Computed values

According to DFT-r2SCAN, monoclinic RbCuAl(PO₄)₂ in P2₁/c, #14 has a magnetization M of 0.00 μB/atom.

According to r²SCAN+U, Fe11O12 in P-1 has a magnetization M of 0.00 μB/atom.

According to r²SCAN+rVV10, rhombohedral K₄Ce₃AgS₈ in R-3m, #166 has a magnetization M of 0.06 μB/atom.

At the r²SCAN+U+rVV10 level, monoclinic Cu₃(SeO₃)₂Cl₂ in C2/m, #12 shows a magnetization M of 0.00 μB/atom.

According to DFT-r2SCAN, monoclinic SrLaCuGaO₅ in Cm, #8 has a magnetization M of 0.00 μB/atom.

At the r²SCAN+U+rVV10 level, tetragonal Cs₂CuFeBr₆ in I4/mmm, #139 shows a magnetization M of 0.00 μB/atom.

According to DFT-r2SCAN, tetragonal La₄CuIn₃ in P4/mmm, #123 has a magnetization M of 0.03 μB/atom.

According to DFT-r2SCAN, SrLa2Ir in R3m has a magnetization M of 0.00 μB/atom.